First-principles data

compound & symmetry & functional & compression modulus [GPa] \\
\hline
NdThOs3Si3 & P4/nmm & r2SCAN meta-GGA & 127 \\